Computed values

| compound | case | theory | remark | log10 of the defect's diffusivity in cm²/s (charge +1, at 100 °C) | log10 of the defect's diffusivity in cm²/s (charge +1, at 200 °C) | log10 of the defect's diffusivity in cm²/s (charge +1, at 300 °C) | log10 of the defect's diffusivity in cm²/s (charge +1, at 400 °C) |
|---|---|---|---|---|---|---|---|
| interstitial H in amorphous InGaZnO4 of low density (5.53 g/cm³) | 168-atom sample no. 6 | HISS + transition-state theory with r2SCAN prefactors | a learned potential made the glass; the activation energy is too high, to judge by measurements | -20.6 | -16.8 | -14.4 | -12.7 |